Computed values

| Crystal | Symmetry | System | Theory | Remark | Result |
|---|---|---|---|---|---|
| PbTe(100) with a CaO(100) overlayer | - | - | r²SCAN+rVV10 with HSE06 band edges | - | VBO (CaO relative to PbTe) -1.63 eV; CBO (CaO relative to PbTe) 3.30 eV |
| HoPtAl | P-62m | - | r²SCAN | - | density 11.10 g/cm³; energy above the convex hull of competing phases 29 meV per atom; Fermi-level density of states 0.62 per eV per atom |
| P63/m Si3N4(11-20) on I-42d CuInSe2(101) | - | - | r²SCAN+rVV10 with HSE06 band edges | - | VBO (Si3N4 relative to CuInSe2) -1.75 eV; CBO (Si3N4 relative to CuInSe2) 3.30 eV |
| Ru5Si3(110)/MgI2(0001) interface | - | - | r²SCAN+rVV10 | this method failed a lab check: work of separation | work of separation per unit area 0.531 J m-2 |
| Tl3Ga5O12 | Cm | - | HSE | - | calculated smallest direct gap 2.38 eV; calculated fundamental gap including spin–orbit effects 2.31 eV |
| ZnSiTeO6 | P312 | - | r²SCAN | - | V/N 10.2 Å3/atom |
| a-HfO2 covered by BaLa | - | - | r²SCAN | a learned potential made the glass; this method failed a lab check: effective work function on HfO₂ | gate electrode EWF 3.21 eV |
| Ag(111)/rhombohedral Al2O3(01-12) interface | - | - | r²SCAN+rVV10 | - | shortest interatomic distance across the interface 2.38 angstrom; interface dipole potential step ΔV 0.498 eV |
| BaZrO3(110) with a ScAlN2(010) [wurtzite (10-10)] overlayer | - | - | r²SCAN+rVV10 with HSE06 band edges | - | VBO (ScAlN2 relative to BaZrO3) 2.04 eV; CBO (ScAlN2 relative to BaZrO3) 1.57 eV |
| Hf6PtSb2 | P-62m | (20-21)-oriented surface | r²SCAN | - | surface energy γ 1.81 J m-2 |
| hexagonal YSi2(10-10)/BiOF(001) interface | - | - | r²SCAN+rVV10 | this method failed a lab check: work of separation | work of separation per unit area 0.559 J m-2 |
| Fm-3m Al(100) on R-3 CaSnF6(01-12) | - | - | r²SCAN+rVV10 with HSE06 band edges | this method failed a lab check: a barrier's change between two metals on one substrate | electron Schottky barrier 0.509 eV; hole Schottky barrier 7.46 eV |
| NbSi2 on InP(110) | - | - | r²SCAN | - | interfacial energy per unit area (γ_int) 1.48 J m-2 |
| F-43m ZnSe(110) on P213 ZrOS(110) | - | - | r²SCAN+rVV10 | - | work of separation per unit area 1.10 J m-2; shortest interatomic distance across the interface 2.32 angstrom; interface dipole potential step ΔV 0.412 eV |
| Ag(100)/HfSiO4(110) interface | - | - | r²SCAN+rVV10 | - | shortest interatomic distance across the interface 2.38 angstrom; interface dipole potential step ΔV 0.0442 eV |
| AlGaAs2(001) [zincblende (100)]/tetragonal PbTiO3(100) interface | - | - | r²SCAN+rVV10 | - | work of separation per unit area 1.21 J m-2; shortest interatomic distance across the interface 1.88 angstrom; interface dipole potential step ΔV 0.625 eV |
| Tc4N | P2/m | - | r²SCAN | - | V/N 12.6 Å3/atom |
| Ge(111) with a MgI2(0001) overlayer | - | - | r²SCAN+rVV10 with HSE06 band edges | - | VBO (MgI2 relative to Ge) -2.10 eV; CBO (MgI2 relative to Ge) 1.36 eV |
| RbF(100)/SrP(10-10) interface | - | - | r²SCAN+rVV10 | - | work of separation per unit area 0.595 J m-2; shortest interatomic distance across the interface 2.42 angstrom; interface dipole potential step ΔV -2.44 eV |
| P63/mmc La(0001) on Pnma SrY2O4(101) | - | - | r²SCAN+rVV10 with HSE06 band edges | this method failed a lab check: a barrier's change between two metals on one substrate | electron Schottky barrier 0.983 eV; hole Schottky barrier 4.32 eV |
| a-Zr0.6Si0.4O2 gate dielectric on 4H-SiC | - | - | r²SCAN | a learned potential made the glass | dielectric film density 3.83 g/cm³; insulator's high-frequency relative permittivity ε_∞ 3.32 |
| NaCl(110)/Dy2O2Te(103) interface | - | - | r²SCAN+rVV10 | - | work of separation per unit area 0.666 J m-2; shortest interatomic distance across the interface 2.28 angstrom; interface dipole potential step ΔV -1.30 eV |
| bilayer with PtTeSe on top of MoxW1−xTe2 (x = 0.25) | - | - | HSE06 with r²SCAN's spin-orbit shift | - | calculated energy gap of Mo0.25W0.75Te2 1.22 eV; calculated energy gap of PtTeSe 1.13 eV |
| MgBr2(0001)/CaZn2P2(0001) interface, coincidence cell 2 | - | - | r²SCAN+rVV10 | - | work of separation per unit area 0.227 J m-2; shortest interatomic distance across the interface 3.26 angstrom; interface dipole potential step ΔV -0.378 eV |
| interface of ZnTe with MgS on a (110) Zn0.575Cd0.425Se substrate | - | - | HSE06 with spin–orbit coupling | - | CBO (MgS relative to ZnTe) -0.326 eV; VBO (ZnTe relative to MgS) 2.56 eV; calculated energy gap of ZnTe 1.81 eV; calculated energy gap of MgS 4.05 eV |
| Zn5Si2O8(O2) | P42/ncm | - | r²SCAN | - | density 4.33 g/cm³; energy above the convex hull of competing phases 111 meV per atom; cohesive energy E_c 4.60 eV per atom |
| TiO2(110) [P4_2/mnm]/SiC(110) [F-43m] interface | - | - | r²SCAN+rVV10 | - | work of separation per unit area 1.84 J m-2; shortest interatomic distance across the interface 1.45 angstrom; interface dipole potential step ΔV -0.0747 eV |
| ML SnSe in contact with Au(111) | - | - | r²SCAN+rVV10 | - | work of adhesion W_adh for rigid separation 0.880 J m-2; vertical distance between the monolayer and the surface 2.74 angstrom; contact work function 5.32 eV; vacuum level with the sheet relative to that without it -0.834 eV |
| Fm-3m BaS(100) on I-42d CuPN2(101) | - | - | r²SCAN+rVV10 with HSE06 band edges | - | VBO (BaS relative to CuPN2) 0.381 eV; CBO (BaS relative to CuPN2) 0.158 eV |
| P42/mnm GeO2(100) on Pbcn AlTaO4(001) | - | - | r²SCAN+rVV10 | - | work of separation per unit area 2.55 J m-2; shortest interatomic distance across the interface 1.86 angstrom; interface dipole potential step ΔV 1.18 eV |
| P63/mmc Ti2AlC(0001) on Fd-3m C(110), fit 4 | - | - | r²SCAN+rVV10 | this method failed a lab check: work of separation | work of separation per unit area 6.25 J m-2 |
| interface of InxGa1−xAs (x = 0.3125) with Al0.625Ga0.375As0.5Sb0.5 on a (001) In0.5625Al0.4375As substrate | - | - | HSE06 with spin–orbit coupling | - | CBO (Al0.625Ga0.375As0.5Sb0.5 relative to In0.3125Ga0.6875As) 1.01 eV; VBO (In0.3125Ga0.6875As relative to Al0.625Ga0.375As0.5Sb0.5) -0.00539 eV; calculated energy gap of In0.3125Ga0.6875As 0.551 eV; calculated energy gap of Al0.625Ga0.375As0.5Sb0.5 1.55 eV |